Simulation summary

Li2AlZn (Pmma), 2 + 2 superlattice by DFT-PBEsol → avg. distance from Zn to its 8 NNs 2.640 Å